Computed values

When La₂AuCuGe₂ (P6̄m2) is calculated with PET-OMat-S (machine-learned potential), the bulk modulus is 75 GPa.
When ordered Na₀.₅Li₀.₅ScTe₂ (I4̄) is calculated with r²SCAN, the formation energy is -1.2 eV/atom.
We ran r²SCAN on ordered Ta₁.₇₅Nb₀.₂₅Pt (I4mm) and found that its DOS within ~0.4 eV of EF is 0.745 states/eV per atom, its highest Gamma-point phonon wavenumber of the calculated cell is 220.0 cm^-1 and its ΔE_mix vs. P4/nmm Nb₂Pt and P4/nmm Ta₂Pt is -4.675 meV/atom.
When ordered Cd₀.₂₅Hg₀.₇₅Se (Pm3̄m) is calculated with r²SCAN, the DOS within ~0.4 eV of EF is 0.354 states/eV per atom and the highest Gamma-point phonon wavenumber of the calculated cell is 157.7 cm^-1.
We ran GGA-PBEsol on W₄Nb₇Mo (I4/mmm) and found that its mean atomic volume is 17 Å³/atom.
We ran r²SCAN on CaPtBr6 (R-3) and found that its theoretical electronic band gap is 1.5 eV.
We ran GGA-PBEsol on Cs₂AgRhCl₆ (P3̄m1) (under biaxial strain of +2% in the (101̄0) plane, other dimensions fixed) and found that its energy difference ΔE with respect to the unstrained lattice is 1.681 meV/atom and its average of the two in-plane principal stresses (tension taken as positive) is 0.454 GPa.
We ran HSE on CuCd₂GaS₄ (I4̄) and found that its formation energy is -0.8 eV/atom.